compound & symmetry & case & theory & remark & result \\
\hline
beta-Si3N4 & P6_3/m & nearest-neighbor C_N–Mg_Si pair, ground-state configuration in each charge state & DD-r2SCAN & not checked against measurements & transition level above valence band (0/-1) 2.22 eV; pressure coefficient of the transition level's height above the valence band (0/-1) 1 meV/GPa; pressure coefficient of the transition level's depth below the conduction band (0/-1) 13 meV/GPa \\
Cd-doped layered hexagonal ZnO (8.33% of cation sites, layers held flat) & - & wz (0001) in-plane lattice, ε∥ = 0%, 1 SQS, Zn44Cd4O48 & r2SCAN+rVV10 & - & volume per cation site 22.09 Å³; c/a ratio 1.477; mean in-plane stress (positive if tensile) -17.7 GPa \\
Si0.5Ge0.5(100) with each Si–Ge dimer capped by OH at Si and H at Ge, alternating sides along the row & - & etch step (*Ge)2(*GeH)Si(OH) + H2O(g) → (*Ge)2Si(OH)2 + *GeH2 (H2O breaking the Si-Ge dimer bond), at the Si atom initially bonded to one O (1.66 Å) and three Ge (2.39, 2.39, 2.46 Å), 2.46 Å bond cleaved, 1.22 nm² surface cell & HSE06-D3(BJ)//r2SCAN+rVV10 & its k-points omit Γ, so the gap may be too wide; one random arrangement of the alloy & calculated gap of the thin slab with its surface states (before the step) 1.89 eV; highest occupied level of the slab (before the step, relative to vacuum) -4.99 eV; lowest unoccupied level of the slab (before the step, relative to vacuum) -3.10 eV; calculated gap of the thin slab with its surface states (at the transition state) 1.90 eV; calculated gap of the thin slab with its surface states (with the products adsorbed) 1.91 eV \\
Pd_6 cluster on the clean TiC(100) surface & - & not reacted with the substrate & r2SCAN+rVV10 & this method missed its lab check & energy of the heaped or upright form less the flat-lying form 0.37 eV \\
alpha-Ga2O3 & R-3c & Cl on O's site, charge +1 & DFT (r2SCAN) & - & distance from Cl to Ga (the 2 nearest Ga) 2.21 Å; stretching force constant between Cl and Ga (the 2 nearest Ga) 8.1 eV/Å²; distance from Cl to Ga (the 3rd to 4th nearest Ga) 2.37 Å; stretching force constant between Cl and Ga (the 3rd to 4th nearest Ga) 3.8 eV/Å² \\
amorphous SiO2 surface model (OH coverage = 4.1 nm⁻²) & - & band of the O-H stretch of OH bonded to Si (one mode per cell) at the reacting site before the step O-H* + O-Hf(OH)3* → (O)2Hf(OH)2* + H2O (earlier: HfCl4 binds at O-H and loses Cl as HCl, then H2O replaces the grafted group's Cl with OH, releasing HCl (three times)), cell area 1.5 nm² & DFT-PBEsol & not checked against measurements; one small patch, and a learned potential made the glass; rough, from few k-points & infrared intensity (per cell, summed over both in-plane directions) 110 km/mol \\
rutile GeO2 & - & Cr_Ge, overall spin moment 1 μB when the defect charge is +1, 2 μB when it is 0 & DFT (r2SCAN) & one charge would lose its carrier to a band & mass-weighted displacement ΔQ between the charge states (+1/0) 0.82 amu^½ Å; largest displacement of an atom between the charge states (+1/0) 0.05 Å \\
Os2Al3 & I4/mmm & free-standing 0.44 nm thick (110) film, 2 atomic layers, 300 K, current along [1-10] & DFT (r2SCAN) & not checked against measurements & ballistic conductance per width 2.07 G₀/nm; ballistic conductance per cross-sectional area 0.365 ×10¹⁵ S/m²; ratio to the bulk's ballistic conductance per area 0.655; ratio to the bulk's conductivity (at the same constant relaxation time) 0.231 \\
W diffusion along the Σ9 (221)[1-10] symmetric tilt grain boundary in fcc Ir & - & - & RPBE & the same calculation in r2SCAN missed its lab check & migration barrier of the pair of substitutional W and a vacancy on Ir sites (along [1-10]) 1.99 eV; migration barrier of the pair of substitutional W and a vacancy on Ir sites (along [11-4]) 2.07 eV; migration barrier of the W interstitial or interstitialcy (along [1-10]) 1.54 eV; migration barrier of the W interstitial or interstitialcy (along [11-4]) 2.00 eV \\
gaseous CH2NMe2 & - & name: dimethylaminomethyl radical & binary-encounter-Bethe (BEB) theory on G0W0 levels//ωB97X-D3(BJ) & not checked against measurements & electron-impact ionization rate coefficient (Maxwellian electrons, kT = 2 eV) 7.2e-16 m³/s; electron-impact ionization rate coefficient (Maxwellian electrons, kT = 3 eV) 3.6e-15 m³/s; electron-impact ionization rate coefficient (Maxwellian electrons, kT = 5 eV) 1.8e-14 m³/s; electron-impact ionization rate coefficient (Maxwellian electrons, kT = 10 eV) 8.2e-14 m³/s \\
alpha-Al2O3 & - & Tc_Al, charge +1, spin 3/2, about C3 symmetry, nucleus: Al with 6 O at 1.82 to 2.05 Å, 2.72 Å from the atom with the most spin & hybrid DFT (HSE06) & the isotropic part lacks core polarization & isotropic ²⁷Al hyperfine coupling a 0.32 MHz; axial ²⁷Al hyperfine coupling b (A∥ = a + 2b) 0.76 MHz \\
gaseous SiF3(iPr-amd)⁺ & - & doublet, cation of: (N,N'-diisopropylacetamidinato)trifluorosilane & ωB97X-D3(BJ) & - & Hirshfeld spin population on the N,N'-diisopropylacetamidinato ligand 0.97 \\
amorphous InGaZnO4 surface model (OH coverage = 6.9 nm⁻²) & - & band of the Ga-O stretch of O bonded to Ga and Si (mixed with the Si-O stretch of O bonded to Ga and Si; 2 modes per cell) at the reacting site after the step O-H* + O-SiH2(NHtBu)* → (O)2SiH2* + tBuNH2 (earlier: SiH2(NHtBu)2 binds at O-H and loses NHtBu as tBuNH2), cell area 1.2 nm² & r2SCAN+rVV10 & one small patch, and a learned potential made the glass; the product may have lower forms & mean length of the stretching bonds 1.801 Å; Cartesian force constant between the bond's two atoms (along the bond) 17.3 eV/Å²; share of the named motion in the band 60 % \\
Ge(100)-(2×1) with one OH and one H per dimer, all OH on the same side of the dimer row & - & reaction O-H* + SiH2Cl2 → O-SiH2Cl* + HCl (first ligand exchange), 1.28 nm² surface cell & r2SCAN+rVV10 & - & length of the new Si-O bond in the product 1.61 Å \\
monoclinic HfO2(-111), bare & - & reaction InMe2* → InMe* + Me* (further dissociation; following InMe3 → InMe2* + Me*; the grafted In is bonded to two O of the surface), 1.31 nm² supercell & RPBE//r2SCAN+rVV10 & not checked against measurements & activation barrier 1.37 eV; reverse barrier 0.03 eV \\
AuCu & P4/mmm & cleavage on the (100) plane, L10 phase, interplanar spacing 2.01 Å at the cut, each face terminated by both Cu and Au & DFT (r2SCAN) & not checked against measurements & relaxed work of separation (both faces together, in the 1×1 cell) 2.55 J/m²; rigid work of separation (both faces together, unrelaxed) 2.58 J/m²; peak traction (in rigid separation) 18.3 GPa; opening at the peak traction 0.53 Å; rigid work of separation per broken bond 0.29 eV \\